Compound; Space group; Case; Theory; Remark; Result
LaCrOSe2; C2/m; Co substituting for Cr (12-fold site), 1 in 6; MS-PBEl; doubtful: it includes the strain energy of another functional's geometry; substitution energy 1.83 eV
Mn3Al2B2; Cmmm; (100) surface, 7.1 Å film; mTASK; doubtful; work function 3.69 eV
monoclinic Ni2PdCoFe2; C2/m; (100) surface plane, 7.5 Å thick film; MACE-MPA-0 (machine-learned potential); -; surface energy 1.99 J/m2
tetragonal InZn2AgTe4; I-42m; Zn-site Au, 1-in-8 replacement; PBEsol; -; "calculated widest gap near the Fermi level 0.389 eV; calculated gap between filled and empty levels 0.000 eV"
orthorhombic Ga3PtSr; Cmcm; (100) surface plane, 12.6 Å thick film; GAM; doubtful: it includes the strain energy of another functional's geometry; surface energy 0.79 J/m2
tetragonal CuFe4Hf5; P4/mmm; -; PET-OMat-S (machine-learned potential); -; formation energy -0.29 eV/atom
tetragonal Ir2SrAs2; I4/mmm; (100) surface plane, 4.0 Å thick film; TM; doubtful: it includes the strain energy of another functional's geometry; surface energy 1.20 J/m2
orthorhombic Mo8TaTi3; Immm; -; HSE06; doubtful: it includes the strain energy of another functional's geometry; formation energy -0.15 eV/atom